| Formula | Symmetry | System | Functional | Result | experiment |
|---|---|---|---|---|---|
| BeZn2Te3 | P3m1 | at 2 GPa | HSE06 | frequency of the lowest Γ-point optical mode (negative values denote imaginary frequencies) 39.91 cm^-1 | - |
| NbWSSe3 | P3m1 | -0.8% biaxial strain in the (0001) plane | r2SCAN+D3(BJ) | frequency of the lowest Γ-point optical mode (negative values denote imaginary frequencies) 23.49 cm^-1 | - |
| Sb3As | R-3m | - | optB88-vdW | frequency of the lowest Γ-point optical mode (negative values denote imaginary frequencies) 44.85 cm^-1 | - |
| rhombohedral GeTe | - | shear strain of +1.5% between the [0001] and [1-100] directions | PBEsol | frequency of the lowest Γ-point optical mode (negative values denote imaginary frequencies) 71.60 cm^-1 | - |
| V2Re | P-3m1 | - | PBEsol | frequency of the lowest Γ-point optical mode (negative values denote imaginary frequencies) 227.0 cm^-1; phonon contribution to the basal-plane electrical resistivity at 300 K 5.895 μΩ·cm; 300 K lattice-scattering resistivity along c 4.970 μΩ·cm; λ_ep 0.214; mean free path l_e of conduction electrons at 300 K 15.49 nm | - |
| Lu2Pd2Si | Immm | - | PET-OMAD-S (machine-learned potential) | frequency of the lowest Γ-point optical mode (negative values denote imaginary frequencies) 79.96 cm^-1 | - |
| Bi2VSbO8 | I-4 | at 5 GPa | r2SCAN | frequency of the lowest Γ-point optical mode (negative values denote imaginary frequencies) 69.25 cm^-1; mean electronic dielectric constant ε_∞ 5.976; directionally averaged long-wavelength refractive index 2.445; linear birefringence (e-ray index minus o-ray index) -0.096 | - |
| Ta4Au | I4/m | - | HISS | frequency of the lowest Γ-point optical mode (negative values denote imaginary frequencies) 106.5 cm^-1 | - |
| BaTiO3 | Amm2 | shear strain of +2.25% between the [100] and [001] directions | r2SCAN | frequency of the lowest Γ-point optical mode (negative values denote imaginary frequencies) 166.0 cm^-1; mean electronic dielectric constant ε_∞ 5.229; directionally averaged long-wavelength refractive index 2.287 | unstrained BaTiO3 (P4mm): electronic permittivity 5.8 (from n squared); unstrained BaTiO3 (orthorhombic, Amm2): refractive index 2.395 (at 589 nm, least principal value) |
| RbIn2 | Imma | - | LDA | frequency of the lowest Γ-point optical mode (negative values denote imaginary frequencies) 54.81 cm^-1 | - |
| NbRuNiAl | I-4m2 | at 6 GPa | HSE06 | frequency of the lowest Γ-point optical mode (negative values denote imaginary frequencies) 166.2 cm^-1 | - |
| Si2Ge3C | Imm2 | at 20 GPa | HSE06 | frequency of the lowest Γ-point optical mode (negative values denote imaginary frequencies) 62.39 cm^-1 | - |